First-principles data

Crystal, Space group, System, Method, Remark, Result
CaIn2TeS3, C2, -, GGA-PBEsol, -, mean electron mass 0.37 electron masses
Y2Ni3, Cmce, -, MS1, -, density of states within about 0.2 eV of the Fermi level 0.664 states/eV per atom
InAlBSb3, Cm, -, HSEsol, -, theoretical band gap 0.2 eV
Hf2TiGe2 (101) surface, P4/mbm, 9.8 Å thick layer, HISS, doubtful: it includes the strain energy of another functional's geometry, surface energy 2.4 J/m²
Mg10LaPd2, P-1, "neutral vacant magnesium site (8-fold site), simulation box of 26 atoms", r²SCAN, -, density of states within about 0.4 eV of the Fermi level 0.477 states/eV per atom
CoTeI, C2/m, "isolated sheet, 1L nanosheet", HSEsol, -, electron affinity 4.0 eV
Mg2AgGaSe4, I-42m, -, r2SCAN+rVV10, -, mean electron mass 0.17 electron masses
InSnBi, F-43m, "(110) surface, 12.9 Å film", r²SCAN, -, density of states within about 0.2 eV of the Fermi level 0.421 states/eV per atom
Ti2TaNbC4, Pmmm, "neutral C vacancy (next to 2 Nb, 2 Ta and 2 Ti), 32-atom cell, from the pure elements", r²SCAN, -, defect formation energy 0.9 eV
Ba4Sr5Ir, I4/mmm, -, r²SCAN, -, density of states within about 0.4 eV of the Fermi level 1.074 states/eV per atom
TiMo3Se2Te6, P3m1, "sulfur substituting for tellurium (site 1 of 6), site fraction 1/18", HSE, doubtful: it includes the strain energy of another functional's geometry, substitution energy -0.8 eV
FeCoPd2P2, P-4m2, "chlorine substituting for phosphorus, site fraction 1/8", mBEEF, -, density of states within about 0.4 eV of the Fermi level 0.442 states/eV per atom
Ca5Ag (110) surface, P4/mmm, 5.3 Å thick layer, HISS, -, density of states within about 0.2 eV of the Fermi level 0.742 states/eV per atom
InAl5As2Sb4, P3m1, "Sn substituting for Sb (site 3 of 4), 1 in 12", r2SCAN+SOC, -, theoretical gap between filled and empty levels 0.000 eV
NaO, Cmce, "(110) surface, 4.3 Å film", GGA-PBEsol, -, ionization potential 3.1 eV
ordered Ta1.5Nb1.5WC2, P3m1, "boron substituting for carbon (next to 3 Nb and 3 W), site fraction 1/16", PET-OMat-S (machine-learned potential), -, substitution energy 0.0 eV
Ba2Pt3AgSn4, P-4m2, "neutral vacant tin site (site 3 of 3), simulation box of 30 atoms", HSE, -, density of states within about 0.4 eV of the Fermi level 0.406 states/eV per atom
CaInAlS4, Cmcm, "neutral calcium-on-indium antisite defect, simulation box of 28 atoms", GGA-PBEsol, doubtful, net spin moment of the cell 0.325 μB; largest spin moment on one atom 0.098 μB
Hf4ZrS8Te2, P3m1, "As substituting for S (site 2 of 8), 1 in 24", HSE06+D3(BJ), -, substitution energy 3.2 eV
ScInTe2, R-3m, -, r²SCAN, -, volume 31 Å³ per atom
HfPt3Se6Te2, P3m1, "neutral vacant platinum site (site 3 of 3), vs. pure elements, 36 atoms/cell", HSE06+D3(BJ), doubtful: it includes the strain energy of another functional's geometry, defect formation energy 3.5 eV
scandium tantalate (ScTaO4), Pmn2_1, "(100) slab, 7.8 Å thick layer", sX-LDA, -, theoretical band gap 5.8 eV
Zr5C2N3, I4/mmm, "neutral vacant nitrogen site (site 2 of 2), simulation box of 50 atoms", HSE, -, density of states within about 0.4 eV of the Fermi level 0.234 states/eV per atom
ordered Cs0.75Rb0.25BrF, Amm2, -, DD-RSH-CAM+SOC, -, theoretical band gap 6.0 eV
In2NP, Cm, -, r²SCAN, -, lattice constant a 14.26 Å; lattice constant b 3.854 Å; lattice constant c 9.166 Å
ordered TiSi0.5Ge1.5, Pm, -, SG4, "doubtful: the average over energy may be far from the value at the Fermi level itself, and can even change the other way", density of states within about 0.4 eV of the Fermi level 0.341 states/eV per atom
V5Pd7, C2/m, -, GGA-PBEsol, -, density of states within about 0.4 eV of the Fermi level 0.989 states/eV per atom
SrAl, Cmcm, "neutral vacant aluminum site (10-fold site), Al-rich limit, 32-atom supercell", r2SCAN+D3(BJ)-ATM, -, defect formation energy 1.2 eV
VMoNbS6, Cm, "isolated sheet, 1L nanosheet", HSE06+D3(BJ), -, ionization potential 6.3 eV
lead selenide (PbSe), P6_3/mmc, "(10-10) slab, 7.3 Å thick layer", HSE, -, ionization potential 5.1 eV
Sc7NiBr12, R-3, "neutral vacant scandium site (next to 5 Br and 1 Ni), simulation box of 40 atoms", r²SCAN, -, mean outward shift of the defect site's first shell of neighbours 0.040 Å; largest shift of a host atom 0.197 Å
CsRbPdSe2, C2/m, -, BEEF-vdW, -, theoretical band gap 0.9 eV